First-principles data

With hybrid DFT (HSE06), we obtain for the (010) CuLaCaTe3 surface (space group P2_1/m) (film thickness 4.3 Å) a computed minimum direct energy gap of 2.616 eV.
With EAM (force field), we obtain for Mo3Co3Al2 (space group R32) (remark: without LO-TO splitting) a highest-frequency Γ mode without LO–TO splitting of 311 cm⁻¹.
With hybrid DFT (HSE06), we obtain for the (101) Ag4YLa5 surface (space group P4/mmm) (film thickness 11.0 Å) (remark: doubtful: it includes the strain energy of another functional's geometry) an E_surf of 0.96 J/m^2.
Calculations on lead incorporated on the bismuth sublattice in BiIrSe (space group P2_13) (1 of 8 replaced) with hybrid DFT (HSE06) yield a computed largest spacing between adjacent energy levels near the Fermi level of 0.982 eV and a computed energy separation between the highest filled and lowest empty states of 0.000 eV.
With DFT-PBEsol, we obtain for Zn2SrK2Se2S2 (space group Cm) a CBM effective mass of 0.25 m₀.
Calculations on an atomically thin sheet of Au2BrI (space group P4_2cm) (layer count 1) with HSE06+D3(BJ) (remark: doubtful) yield an ionization potential (IP) of 5.42 eV.
Calculations on a neutral tin antisite on the germanium site (site 1 of 4) in SnGe7 (space group P-4m2) (in the tin-rich limit, using a cell of 32 atoms) with WC (remark: doubtful: it includes the strain energy of another functional's geometry) yield a formation energy of 0.17 eV.
With DFT (r2SCAN), we obtain for the (110) surface of RuPdGa2 (space group P4/mmm) (6.5 Å film) a vacuum work function of 4.78 eV.
Calculations on a neutral Zr vacancy (8-fold site) in Zr5Pb3As (space group P63/mcm) (36-atom cell) with DFT (r2SCAN) yield a DOS near E_F (about ±0.4 eV) of 0.556 states/eV per atom.
With hybrid DFT (HSE06), we obtain for the (0001) Pd6La2B surface (space group R-3m) (film thickness 15.4 Å) a computed electronic band gap of 0.00 eV.
With DFT (LDA), we obtain for the (100) surface of D022 TaNi3 (space group I4/mmm) (5.4 Å film) a DOS near E_F (about ±0.2 eV) of 1.099 states/eV per atom.
With DFT-PBEsol, we obtain for a neutral iodine monovacancy (next to 1 Ge and 2 Sr) in a sheet of SrGe2I6 (calculated in a cell of 27 atoms) a net μ_spin per cell of 1 μB and a largest local magnetic moment (spin contribution) of 0.140 μB.
With hybrid DFT (HSE06), we obtain for gallium incorporated on the germanium sublattice (next to 3 In) in In2Ba3Ge4 (space group C2/m) (1 of 12 replaced) a DOS near E_F (about ±0.4 eV) of 0.195 states/eV per atom.
With DFT (r2SCAN), we obtain for an atomically thin sheet of MgB2F8 (space group C2/m) (2-layer slab) an ionization potential (IP) of 11.00 eV.
With hybrid DFT (HSE06), we obtain for CoIr2Ge4 (space group C2/m) (remark: doubtful: it includes the strain energy of another functional's geometry) a heat of formation of -0.24 eV per atom.
With DFT-PBEsol, we obtain for Fe4Mo (space group I4/mmm) an average volume per atom of 11.8 Å3/atom.